Calculations on SnMgN2 (No. 141) with WC (remark: doubtful: it includes the strain energy of another functional's geometry) yield an energy of formation of -0.38 eV/atom.
With DFT-HSE06, we obtain for Ni2ZrCd (No. 123) an energy of formation of -0.23 eV/atom.
Calculations on TiCs2IBr4Cl (No. 107) with PET-OMAD-S+D3(BJ) (machine-learned potential) yield an energy of formation of -1.79 eV/atom.
With DFT-PBEsol, we obtain for ordered Hg0.2Cd0.8S0.4Te0.6 (No. 160) an energy of formation of -0.39 eV/atom.
Calculations on SnHfGe2O8 (No. 10) with DFT-PBEsol yield an energy of formation of -2.13 eV/atom.
Calculations on Ga2SeTe2 (No. 9) with GAM yield an energy of formation of -0.39 eV/atom.
Calculations on CaZnMo2O8 (I-4) with DFT-r2SCAN yield an energy of formation of -2.30 eV/atom.
With DFT-HSE06, we obtain for GaZrGe2 (No. 139) an energy of formation of -0.30 eV/atom.
With SevenNet-l3i5 (machine-learned potential), we obtain for CuLaO3 (No. 40) an energy of formation of -2.04 eV/atom.
With SevenNet-0 (machine-learned potential), we obtain for Hf2N (No. 58) an energy of formation of -1.30 eV/atom.
With WC, we obtain for WRu2Si (P4/mmm) (remark: doubtful: it includes the strain energy of another functional's geometry) an energy of formation of -0.38 eV/atom.
Calculations on Fe2Pt3Mn (C2/m) with DFT-r2SCAN (remark: not the ground state) yield an energy of formation of -0.42 eV/atom.
With DFT-PBEsol, we obtain for SnSi3Ge4 (P3m1) an energy of formation of 0.07 eV/atom.
Calculations on NbHfF6 (No. 225) with SCAN+rVV10 (remark: doubtful: a missing or small moment may come from starting with too little spin, or none) yield an energy of formation of -3.19 eV/atom.
With DFT-PBEsol, we obtain for ZnRb2H4 (No. 139) an energy of formation of -0.14 eV/atom.
Calculations on InSbSe3 (Cmc21) with DFT (LDA) yield an energy of formation of -0.36 eV/atom.
Calculations on Co4MoZr (No. 216) with DFT-r2SCAN (remark: doubtful: a missing or small moment may come from starting with too little spin, or none) yield an energy of formation of 0.09 eV/atom.
Calculations on monoclinic wolframite-type WCuO4 with DFT (LDA) (remark: not the ground state; doubtful: it includes the strain energy of another functional's geometry) yield an energy of formation of -1.88 eV/atom. Experimentally, WCuO4 (P-1) has a formation enthalpy of -1105 kJ/mol (298 K).
Calculations on InGa5TlSb7 (R3m) with GAM yield an energy of formation of -0.09 eV/atom.
Calculations on V2NbSi2 (P4/mbm) with DFT-r2SCAN yield an energy of formation of -0.53 eV/atom.
Calculations on CSi5 (P3m1) with DFT-PBEsol yield an energy of formation of 0.27 eV/atom.
With DFT-PBEsol, we obtain for ordered Hf0.25Zr0.5Ti0.25N (No. 65) an energy of formation of -1.87 eV/atom.
With mBEEF, we obtain for Ba2CoAgC (P4/mmm) an energy of formation of 0.05 eV/atom.
Calculations on chalcopyrite Ga0.5Al0.5As (No. 122) with DFT-r2SCAN yield an energy of formation of -0.54 eV/atom.
With DFT-r2SCAN, we obtain for Cs3LiBr4 (Pm-3m) (remark: doubtful: it includes the strain energy of another functional's geometry) an energy of formation of -1.88 eV/atom.
Calculations on Sr2SeH2 (No. 139) with r2SCAN+D3(BJ) yield an energy of formation of -1.34 eV/atom.
Calculations on ordered In0.4Ga0.4Al0.2As0.4Sb0.6 (No. 8) with GAM yield an energy of formation of -0.03 eV/atom.
With DFT-r2SCAN, we obtain for GaPd2Sc (No. 123) an energy of formation of -0.79 eV/atom.
With optB88-vdW, we obtain for IrPt2Ge (No. 69) (remark: doubtful: it includes the strain energy of another functional's geometry) an energy of formation of -0.10 eV/atom.
Calculations on La2PSe (No. 166) with DFT-PBEsol yield an energy of formation of -1.87 eV/atom.
Calculations on ordered Cs0.2Rb0.8I0.2Cl0.8 (No. 44) with DFT-HSE06 yield an energy of formation of -1.99 eV/atom.
Calculations on ZnRh2Hf (No. 123) with DFT-r2SCAN yield an energy of formation of -0.88 eV/atom.